Crystal  Symmetry  Case  Theory  Work function [eV]
CaAu$_{3}$Al$_{7}$  R$\bar{3}$c, no. 167  (10$\bar{1}$1) slab, terminated by Al over Al and AuAl  r2SCAN  4.4